Simulation summary

ordered Mg0.5Zn0.5Pt in I4/mmm, (100) slab; r²SCAN; work function 4.32 eV
TiO in P-62m, (10-11) slab; r²SCAN; work function 3.46 eV; vs lab value: TiO (phase not stated): work function 4.7 eV (photoemission spectroscopy)